Computed values

formula & symmetry & case & observed & theory & remark & result \\
\hline
Ni3PtCo2Fe6 & Amm2, No. 38 & substitutional Ru on the Fe site (site 2 of 3), 8.33% Ru substitution & - & DFT-LDA & - & density of states within about 0.4 eV of the Fermi energy 1.210 states/eV per atom; DOS spin polarization near EF -4.39 %; total spin moment per cell 35.76 μ_B; maximum local spin moment 2.539 μ_B \\
FeCrB4 & P-6m2, No. 187 & substitutional Mn on the Fe site, sublattice concentration 1/4 & - & RPBE & doubtful: it includes the strain energy of another functional's geometry & substitution energy E_sub -0.33 eV \\
Pt2Mo-type Ni2V(001) slab & - & 7.5 Å slab & - & WC & - & density of states within about 0.2 eV of the Fermi energy 1.419 states/eV per atom \\
Al4TaTi(010) slab & Amm2, No. 38 & 7.8 Å slab & - & DFT (PBEsol) & - & average nearest-neighbor distance 2.732 Å; vertical distance between the film's topmost and bottommost nuclei 6.167 Å; minimum nearest-neighbour distance 2.673 Å \\
Zr2CN(110) slab & P4/mmm, No. 123 & 7.0 Å slab & - & DFT (PBE) & - & vacuum work function 2.89 eV \\
ordered Ge0.75Sn0.25 & P-4m2, No. 115 & - & - & optB88-vdW & - & density of states within about 0.4 eV of the Fermi energy 0.059 states/eV per atom \\
Sn2PbO3 & P21/m, No. 11 & nanosheet, 2L & - & r2SCAN+rVV10 & - & ionization potential 4.67 eV \\
CuNiTi(110) slab & I4mm, No. 107 & 10.8 Å slab & - & DFT (PBE) & - & vacuum work function 4.28 eV \\
ordered Ta0.5Nb0.5P(010) slab & Pc, No. 7 & 14.1 Å slab & - & DFT (PBEsol) & - & average nearest-neighbor distance 2.474 Å; vertical distance between the film's topmost and bottommost nuclei 13.10 Å; minimum nearest-neighbour distance 2.362 Å \\
MoSSe & P3m1, No. 156 & nanosheet, 3L & - & HSE06@PBE & doubtful & conduction band minimum below the vacuum level 3.47 eV \\
orthorhombic CaF2(010) slab & - & 7.3 Å slab & CaF2 (Fm-3m): surface energy 0.45 J/m² (experimental) & DFT (PBE) & - & specific surface energy 0.46 J/m^2 \\
Nb2PdS6 & - & nanosheet & - & PET-OMat-S (machine-learned potential) & - & E_form -0.81 eV atom⁻¹ \\